When DB_Si (Ge2O back-bond configuration) near the Si0.75Ge0.25(001)/SiO2/HfO2 interface (Si0.75Ge0.25 at the in-plane lattice constant of Si) (0.4 Å into the Si0.75Ge0.25 from interface 4, the lower (001) face of Si0.75Ge0.25 against SiO2, total charge 0, reaction: Si-F + H2O → Si-OH + HF) is calculated with HSE06 hybrid DFT (remark: one path at one site in one model; not checked against measurements), the energy of the transition state relative to the neutral passivated site alone and H2O in the gas is 1.18 eV and the energy of the final state relative to the neutral passivated site alone and H2O in the gas is 0.76 eV.

We ran r2SCAN meta-GGA on Ge dangling bond back-bonded to two Ge and one O near the GeO2/Ge(001) interface (0.9 Å into the Ge from interface 1, total charge 0, reaction: Ge-H + H2O → Ge-OH + H2) (remark: one path at one site in one model; an end point may not be fully relaxed; more than one step, with one saddle converged; not checked against measurements) and found that its energy of the transition state relative to the neutral passivated site alone and H2O in the gas is 1.13 eV.

We ran HSE06 hybrid DFT on a threefold-coordinated Si with two C and one N neighbours and an unpaired dangling bond, near the nitrided SiO2/4H-SiC(11-20) interface (0.6 Å into the 4H-SiC from interface 1, total charge 0, reaction: Si-F + H2O → Si-OH + HF) (remark: one path at one site in one model; an end point may not be fully relaxed; more than one step, with one saddle converged; not checked against measurements) and found that its energy of the transition state relative to the neutral passivated site alone and H2O in the gas is 1.74 eV.

We ran HSE06 hybrid DFT on a Si dangling bond (backed by two Si and one O) near the interface of HfO2/SiO2 on Si(001) (0.5 Å into the Si from interface 4, the lower (001) face of Si against SiO2, total charge 0, reaction: Si-H + H2O → Si-OH + H2) (remark: one path at one site in one model; not checked against measurements) and found that its energy of the transition state relative to the neutral passivated site alone and H2O in the gas is 1.25 eV.

We ran r2SCAN meta-GGA on a Si dangling bond back-bonded to three Si atoms near the Al2O3/Si(001) interface (0.9 Å into the Si from interface 1, the upper (001) face of Si against Al2O3, total charge 0, reaction: Si-H + H2O → Si-OH + H2) (remark: one path at one site in one model; a route with other bond changes is lower; not checked against measurements) and found that its energy of the transition state relative to the neutral passivated site alone and H2O in the gas is 1.71 eV.